First-principles data

C-type Y2O3, Sr_{Y} defect, Wyckoff 8a site, 6-fold coordinated by O, mean neighbour distance 2.28 Å
functional: DD-RSH-CAM
nearest-neighbor Sr-O distance (charge state +1): 2.35 Å
off-center displacement of Sr (charge state +1): 0.40 Å
nearest-neighbor Sr-O distance (charge state 0): 2.39 Å
off-center displacement of Sr (charge state 0): 0.09 Å
nearest-neighbor Sr-O distance (charge state -1): 2.46 Å
off-center displacement of Sr (charge state -1): 0.00 Å

rock-salt MgO, Sr_{Mg} defect
functional: DFT (r2SCAN)
nearest-neighbor Sr-O distance (charge state +1): 2.23 Å
off-center displacement of Sr (charge state +1): 0.00 Å

bixbyite In2O3, Sr_{In} defect, Wyckoff 8a site, 6-fold coordinated by O, mean neighbour distance 2.18 Å
functional: DFT (r2SCAN)
remark: this charge state isn't settled
nearest-neighbor Sr-O distance (charge state +2): 2.30 Å
off-center displacement of Sr (charge state +2): 0.89 Å
nearest-neighbor Sr-O distance (charge state 0): 2.39 Å
off-center displacement of Sr (charge state 0): 0.04 Å
nearest-neighbor Sr-O distance (charge state -1): 2.42 Å
off-center displacement of Sr (charge state -1): 0.00 Å

ZnInGaO4 in R3m, Sr on Zn's site
functional: hybrid DFT (HSE06)
remark: this charge state isn't settled
nearest-neighbor Sr-O distance (charge state 0): 2.24 Å
off-center displacement of Sr (charge state 0): 0.07 Å

anatase TiO2, Sr_{Ti} defect
functional: hybrid DFT (HSE06)
nearest-neighbor Sr-O distance (charge state 0): 2.24 Å
off-center displacement of Sr (charge state 0): 0.58 Å
nearest-neighbor Sr-O distance (charge state -2): 2.22 Å
off-center displacement of Sr (charge state -2): 0.01 Å

monoclinic HfO2 in P21/c, Sr_{Hf} defect
functional: DD-RSH-CAM
nearest-neighbor Sr-O distance (charge state -2): 2.26 Å
off-center displacement of Sr (charge state -2): 0.09 Å

Zn2SnO4 in P4122, Sr on Sn's site
functional: hybrid DFT (HSE06)
remark: this charge state isn't settled
nearest-neighbor Sr-O distance (charge state -2): 2.31 Å
off-center displacement of Sr (charge state -2): 0.17 Å

monoclinic ZrO2 in P21/c, Sr_{Zr} defect
functional: DD-RSH-CAM
remark: this charge state isn't settled
nearest-neighbor Sr-O distance (charge state +2): 2.31 Å
off-center displacement of Sr (charge state +2): 0.74 Å
nearest-neighbor Sr-O distance (charge state +1): 2.30 Å
off-center displacement of Sr (charge state +1): 0.27 Å
nearest-neighbor Sr-O distance (charge state 0): 2.29 Å
off-center displacement of Sr (charge state 0): 0.19 Å